antifluorite Mg2Ge (Fm-3m), Al substituting for Ge, 1 in 8; HSEsol (remark: doubtful); net spin moment of the cell 0.250 μB; largest spin moment on one atom 0.023 μB
Li$_{4}$Ag$_{2}$BiSb (P$\bar{4}$m2); PBEsol; volume 18 Å³/atom
Zn$_{6}$SSe$_{5}$ (P3m1), substitutional N impurity at the S site, 1/4 substitution; PBEsol; substitution energy 3.2 eV
HfWO4 (P4/mmm), (101) surface, 11.4 Å film; PET-OMat-S (machine-learned potential); surface energy 1.1 J/m2
Sc$_{2}$Pt (001) (Pnma), 12.4 Å thick; PBE; surface energy 1.3 J/m2
ordered Hf$_{0.5}$Ti$_{0.5}$N (100) (P4/nmm), 7.8 Å thick; PBE; surface energy 2.6 J/m2
Ba$_{2}$PCl (11$\bar{2}$0) (R$\bar{3}$m), 4.6 Å thick; SevenNet-l3i5+D3(BJ) (machine-learned potential); surface energy 0.5 J/m2
GaAl$_{2}$SbAs$_{2}$ (100) (I$\bar{4}$m2), 8.4 Å thick; HSE06@PBE; electron affinity 3.8 eV